First-principles data

According to r²SCAN, Ca2Rh2Sb (C2/c) has a spin polarization of the current (negative for minority spin) of 0.00 %, a lowest Drude plasma frequency in any crystal direction of 1.68 eV, a maximum plasma frequency over all directions of 3.45 eV, a resistivity × mean free path (ρλ) of 39.9 10⁻¹⁶ Ω m², a resistivity times electron mean free path along the axis where the product is smallest of 24.1 10⁻¹⁶ Ω m² and a ρ0λ along the worst transport axis of 67.0 10⁻¹⁶ Ω m².

According to r²SCAN, Ir2V (I41/amd) has a spin polarization of the current (negative for minority spin) of 14 %, a lowest Drude plasma frequency in any crystal direction of 3.25 eV, a maximum plasma frequency over all directions of 4.34 eV, a resistivity × mean free path (ρλ) of 12.7 10⁻¹⁶ Ω m², a resistivity times electron mean free path along the axis where the product is smallest of 11.2 10⁻¹⁶ Ω m² and a ρ0λ along the worst transport axis of 17.3 10⁻¹⁶ Ω m².

At the r²SCAN level, CuPrSi (P63/mmc) shows a spin polarization of the current (negative for minority spin) of 0.00 %, a lowest Drude plasma frequency in any crystal direction of 1.59 eV, a maximum plasma frequency over all directions of 3.32 eV, a resistivity × mean free path (ρλ) of 28.2 10⁻¹⁶ Ω m², a resistivity times electron mean free path along the axis where the product is smallest of 22.1 10⁻¹⁶ Ω m² and a ρ0λ along the worst transport axis of 63.9 10⁻¹⁶ Ω m².

According to r²SCAN, CaCu5 (P6/mmm) has a spin polarization of the current (negative for minority spin) of 0.00 %, a lowest Drude plasma frequency in any crystal direction of 5.60 eV, a maximum plasma frequency over all directions of 7.98 eV, a resistivity × mean free path (ρλ) of 10.0 10⁻¹⁶ Ω m², a resistivity times electron mean free path along the axis where the product is smallest of 7.0 10⁻¹⁶ Ω m² and a ρ0λ along the worst transport axis of 12.7 10⁻¹⁶ Ω m².

At the r²SCAN level, Mo3Ta5 (Im-3m) shows a spin polarization of the current (negative for minority spin) of 0.00 %, a lowest Drude plasma frequency in any crystal direction of 7.32 eV, a maximum plasma frequency over all directions of 7.32 eV, a resistivity × mean free path (ρλ) of 5.9 10⁻¹⁶ Ω m², a resistivity times electron mean free path along the axis where the product is smallest of 5.9 10⁻¹⁶ Ω m² and a ρ0λ along the worst transport axis of 5.9 10⁻¹⁶ Ω m².

According to r²SCAN, Cu3Au-type HfIr3 has a spin polarization of the current (negative for minority spin) of 0.00 %, a lowest Drude plasma frequency in any crystal direction of 5.94 eV, a maximum plasma frequency over all directions of 5.94 eV, a resistivity × mean free path (ρλ) of 8.5 10⁻¹⁶ Ω m², a resistivity times electron mean free path along the axis where the product is smallest of 8.5 10⁻¹⁶ Ω m² and a ρ0λ along the worst transport axis of 8.5 10⁻¹⁶ Ω m².

At the r²SCAN level, Al2Co (Fd-3m) shows a spin polarization of the current (negative for minority spin) of 0.00 %, a lowest Drude plasma frequency in any crystal direction of 3.56 eV, a maximum plasma frequency over all directions of 3.56 eV, a resistivity × mean free path (ρλ) of 14.3 10⁻¹⁶ Ω m², a resistivity times electron mean free path along the axis where the product is smallest of 14.3 10⁻¹⁶ Ω m² and a ρ0λ along the worst transport axis of 14.3 10⁻¹⁶ Ω m².

At the r²SCAN level, AlCoSc (Amm2) shows a spin polarization of the current (negative for minority spin) of 0.00 %, a lowest Drude plasma frequency in any crystal direction of 1.23 eV, a maximum plasma frequency over all directions of 1.88 eV, a resistivity × mean free path (ρλ) of 32.7 10⁻¹⁶ Ω m², a resistivity times electron mean free path along the axis where the product is smallest of 24.8 10⁻¹⁶ Ω m² and a ρ0λ along the worst transport axis of 60.3 10⁻¹⁶ Ω m².

According to r²SCAN, Ag5Al4 (P-1) has a spin polarization of the current (negative for minority spin) of 0.00 %, a lowest Drude plasma frequency in any crystal direction of 5.64 eV, a maximum plasma frequency over all directions of 6.30 eV, a resistivity × mean free path (ρλ) of 16.2 10⁻¹⁶ Ω m², a resistivity times electron mean free path along the axis where the product is smallest of 15.2 10⁻¹⁶ Ω m² and a ρ0λ along the worst transport axis of 17.0 10⁻¹⁶ Ω m².

According to r²SCAN, Al9Co2Sr (P6/mmm) has a spin polarization of the current (negative for minority spin) of 0.00 %, a lowest Drude plasma frequency in any crystal direction of 2.95 eV, a maximum plasma frequency over all directions of 4.07 eV, a resistivity × mean free path (ρλ) of 33.7 10⁻¹⁶ Ω m², a resistivity times electron mean free path along the axis where the product is smallest of 23.6 10⁻¹⁶ Ω m² and a ρ0λ along the worst transport axis of 43.0 10⁻¹⁶ Ω m².

At the r²SCAN level, Sc3Ni2 (R-3) shows a spin polarization of the current (negative for minority spin) of 0.00 %, a lowest Drude plasma frequency in any crystal direction of 1.61 eV, a maximum plasma frequency over all directions of 1.98 eV, a resistivity × mean free path (ρλ) of 22.7 10⁻¹⁶ Ω m², a resistivity times electron mean free path along the axis where the product is smallest of 17.8 10⁻¹⁶ Ω m² and a ρ0λ along the worst transport axis of 26.3 10⁻¹⁶ Ω m².

At the r²SCAN level, Co7Mn (Im-3m) shows a spin polarization of the current (negative for minority spin) of 43 %, a lowest Drude plasma frequency in any crystal direction of 7.48 eV, a maximum plasma frequency over all directions of 7.48 eV, a resistivity × mean free path (ρλ) of 6.1 10⁻¹⁶ Ω m², a resistivity times electron mean free path along the axis where the product is smallest of 6.1 10⁻¹⁶ Ω m² and a ρ0λ along the worst transport axis of 6.1 10⁻¹⁶ Ω m².

According to r²SCAN, Al4ScTa2 (I4/mmm) has a spin polarization of the current (negative for minority spin) of 0.00 %, a lowest Drude plasma frequency in any crystal direction of 3.82 eV, a maximum plasma frequency over all directions of 4.10 eV, a resistivity × mean free path (ρλ) of 18.2 10⁻¹⁶ Ω m², a resistivity times electron mean free path along the axis where the product is smallest of 17.1 10⁻¹⁶ Ω m² and a ρ0λ along the worst transport axis of 18.8 10⁻¹⁶ Ω m².

According to r²SCAN, D023 Al3Hf has a spin polarization of the current (negative for minority spin) of 0.00 %, a lowest Drude plasma frequency in any crystal direction of 3.67 eV, a maximum plasma frequency over all directions of 5.08 eV, a resistivity × mean free path (ρλ) of 17.8 10⁻¹⁶ Ω m², a resistivity times electron mean free path along the axis where the product is smallest of 15.0 10⁻¹⁶ Ω m² and a ρ0λ along the worst transport axis of 28.9 10⁻¹⁶ Ω m².

At the r²SCAN level, MnCo5Ga4 (R-3m) shows a spin polarization of the current (negative for minority spin) of 0.00 %, a lowest Drude plasma frequency in any crystal direction of 0.98 eV, a maximum plasma frequency over all directions of 4.17 eV, a resistivity × mean free path (ρλ) of 14.4 10⁻¹⁶ Ω m², a resistivity times electron mean free path along the axis where the product is smallest of 9.8 10⁻¹⁶ Ω m² and a ρ0λ along the worst transport axis of 184.2 10⁻¹⁶ Ω m².

At the r²SCAN level, Al13Fe3 (R3c) shows a spin polarization of the current (negative for minority spin) of 0.00 %, a lowest Drude plasma frequency in any crystal direction of 1.67 eV, a maximum plasma frequency over all directions of 2.40 eV, a resistivity × mean free path (ρλ) of 32.7 10⁻¹⁶ Ω m², a resistivity times electron mean free path along the axis where the product is smallest of 22.2 10⁻¹⁶ Ω m² and a ρ0λ along the worst transport axis of 42.9 10⁻¹⁶ Ω m².